Calculated properties

Crystal  System  Functional  Calculated ε(lowest unoccupied) − ε(highest occupied) [eV]  net spin magnetic moment per cell [Bohr magnetons]  Largest local spin magnetic moment μ_spin [Bohr magnetons]
alpha-trizinc divanadate  rhenium dopant on a vanadium site (Re_V), 1 of 4 replaced  DD-PBE0  2.380  2  1.477